Crystal, Symmetry, System, Theory, Lowest E_f (antisite pair) [eV]
MnOs, Pmma, -, r2SCAN, 0.45
stannite Cu2CdGeSe4, I-42m, elements: metals, r2SCAN, 0.30